First-principles data

r²SCAN+rVV10 gives Ru(acac)3 on clean Mo(110) (adsorbed without dissociation, 0.65/nm²) (remark: partly dissociated, with a bond stretched by over 18%; at best metastable, as a reacted form is lower in r2SCAN+rVV10) a shortest Ru(adsorbate)-Mo(surface) bond length of 2.64 Å, a shortest O(adsorbate)-Mo(surface) bond length of 2.08 Å, a shortest C(adsorbate)-Mo(surface) bond length of 2.12 Å, a maximum change in Ru–O bond length upon adsorption of 1.008 Å, a maximum change in C–O bond length upon adsorption of 0.138 Å and a largest Δr(C–C) upon adsorption of 0.080 Å.